Computed values

EuCuGa₃(100) surface (I4mm), t_film = 6.3 Å by hybrid DFT (HSE06) (remark: not the ground state) → degree of spin polarisation around EF 1.13 %, maximum site-projected spin moment 6.971 μB
Mg4IrZn (I4/m) by DFT (r2SCAN) → lattice parameter a 6.469 angstrom, cell length c 10.97 angstrom
CoPdPt₃Ni₄ (Fmm2) by PBEsol+DMFT → max. long-lived d moment (PM state) 1.512 μB, max. d-shell μ_inst 1.868 μB, quasiparticle mass renormalization 2.482
ZnSe(101) surface (P4₂/mnm), t_film = 10.4 Å by hybrid DFT (HSE06) → computed energy band gap 2.95 eV [measured: bulk ZnSe (F-43m): band gap 2.67 eV (300 K, direct)]
Co₂NiCu₂ (R3̄m) by PET-OMat-S (machine-learned potential) → G_VRH 72.71 GPa, Hill-averaged Young's modulus 191.6 GPa, c11 308.6 GPa, c12 131.0 GPa, c13 95.33 GPa, c33 314.0 GPa
Ga2Te2BrI (Cm), neutral Te-on-I antisite, 36-atom cell, from the pure elements by r2SCAN+D3(BJ) → ΔEf 1.74 eV
CuAlTe₂ (I4̄2d) by rev-vdW-DF2 → computed largest gap near EF 1.069 eV, computed highest occupied to lowest unoccupied eigenvalue gap 1.069 eV [measured: band gap 2.06 eV (chalcopyrite, 300 K)]
MnFe (P-6m2) by PET-OMat-S (machine-learned potential) → heat of formation 0.00 eV per atom
RhBr₃ (C2/m), two-dimensional crystal, 2-layer by rVV10 (remark: doubtful) → electron effective mass m* 2.86 m₀
ordered Sn₀.₀₆₂₅Ge₀.₃₇₅Si₀.₅₆₂₅ (Pm), P-on-Si substitution (site 1 of 9), 1/18 substitution by SevenNet-0 (machine-learned potential) → substitution energy -0.16 eV
Sr₂Ni₃(101̄0) surface (P3̄m1), t_film = 7.0 Å by DFT (r2SCAN) → average distance from each atom to its closest neighbor 2.516 angstrom, film thickness t from the outermost nuclear positions 5.569 angstrom, closest atom–atom distance 2.338 angstrom
RuIrNi2Al4 (R-3m), (11-20) surface, 8.3 Å film by DFT (r2SCAN) → surface energy γ 1.83 J/m^2
Ti4Nb3Pd (Pmmm), neutral Nb vacancy (14-fold site), 32-atom cell, from the pure elements by DFT-PBEsol → ΔEf 2.22 eV
rhombohedral BiAlO₃ (R3c), Ga-on-Bi substitution, 1/8 substitution by DD-RSH-CAM → computed largest gap near EF 4.598 eV, computed highest occupied to lowest unoccupied eigenvalue gap 4.598 eV
SnGe₂Te₃ (Cm), Li-on-Ge substitution (site 4 of 4), 1/12 substitution by DFT (r2SCAN) → lattice parameter a 7.813 angstrom, b lattice parameter 4.268 angstrom, cell length c 21.10 angstrom, mean dopant-site bond length (CN = 6) 3.081 angstrom, relative variation of the volume per atom -1.701 %
MgCd3Zn2Te5Se (Cm) by DFT (r2SCAN) → electron effective mass m* 0.14 m₀
CrNiF₆ (R3̄), Cl-on-F substitution, 1/24 substitution by SCAN+rVV10 → total spin magnetic moment of the cell 0.000 μB, maximum site-projected spin moment 2.074 μB
Ba₂Sr₃Pd(100) surface (Immm), t_film = 4.4 Å by DFT (r2SCAN) → surface energy γ 0.48 J/m^2
Ag₂HfCl₆ (P3̄1m) by DFT (LDA) (remark: doubtful) → mh* (harmonic average over directions) 1.740 m₀
MgScPt (Pnma) by PET-MAD-S 1.6 (machine-learned potential) → G_VRH 26.12 GPa, Hill-averaged Young's modulus 71.08 GPa, Poisson's ratio from the Hill-averaged bulk and shear moduli 0.361, vL (polycrystal) 3.935 km s⁻¹, S-wave velocity of the polycrystalline material 1.837 km s⁻¹, Debye temperature ΘD from the average sound velocity 231.2 K
Mg₂HfSnO₆ (R3), neutral missing Hf atom, simulation box of 40 atoms by DFT (r2SCAN) → computed largest gap near EF 3.149 eV, computed highest occupied to lowest unoccupied eigenvalue gap 0.000 eV
InGa3Se2S2 (P-3m1), neutral In vacancy, 48-atom cell by r2SCAN+D3(BJ) → mean outward relaxation of the nearest neighbours around the defect -0.070 angstrom, maximum change in position of a host atom 0.878 angstrom
ZrTaSi, film, in (001) orientation,, ≈7-Å-thick layer, indices in the ordered crystal's lattice basis by DFT (r2SCAN) → computed energy band gap 0.00 eV
Sc2PBi (P63/mmc), (11-20) surface, 5.7 Å film by DFT (r2SCAN) → electron affinity 4.21 eV
Ti₄Co₃Pd (R3̄m) by DFT (r2SCAN) (remark: doubtful) → G_VRH 63.57 GPa, Hill-averaged Young's modulus 167.9 GPa, c11 247.7 GPa, c12 119.6 GPa, c13 102.2 GPa, c33 261.5 GPa
CoPd (P-3m1), (10-10) surface, 4.6 Å film by hybrid DFT (HSE06) → total magnetic moment per atom 1.16 μB/atom
ordered In₀.₅Ga₀.₅S (Cm), two-dimensional crystal, 2-layer by HSE06+D3 → cleavage energy 0.27 J/m^2
HfRhPdSn (F-43m), (110) surface, 6.9 Å film by v2-sregTM → work function φ 4.20 eV
hexagonal Ta₂N(112̄0) surface (P3̄1m), t_film = 7.9 Å by hybrid DFT (HSE06) → computed energy band gap 0.00 eV [measured: bulk Ta2N (phase not stated): band gap 0 eV (metallic, no gap)]
Ta₃Nb₂Au (P4/mmm) by r2SCAN+SOC → density of states within about 0.4 eV of the Fermi energy 0.935 states/eV per atom
BaMgCu(100) surface (P4/nmm), t_film = 10.8 Å by DFT-PBEsol → surface energy γ 0.66 J/m^2
CoPt3Ni2Si6 (P4mm), Al substituting for Ni (site 1 of 2), 1 in 8 by DFT (r2SCAN) → density of states within about 0.4 eV of the Fermi energy 0.299 states/eV per atom